{"formula": "ScZrPtPd", "case": "film, in (110) orientation,, ~9 Å thick", "xc": "HSE06 hybrid DFT", "work function [eV]": 3.6}
{"formula": "La2NiAu3Ge4", "sg": "#115", "case": "neutral missing germanium atom (site 1 of 3), 30 atoms per supercell, pure elements as reference", "xc": "r2SCAN+SOC", "remark": "doubtful: it includes the strain energy of another functional's geometry", "defect formation energy [eV]": 0.3}
{"formula": "Cd5Zn3S8", "sg": "P3m1", "case": "In substituting for Cd (site 2 of 5), 1 in 15", "xc": "r2SCAN meta-GGA", "substitution energy [eV]": 1.1}
{"formula": "Ag11AuSn4", "sg": "#6", "case": "well-separated dopants", "xc": "DFT (PBEsol)", "remark": "doubtful", "density of states within about 0.4 eV of the Fermi level [states/eV per atom]": 0.288}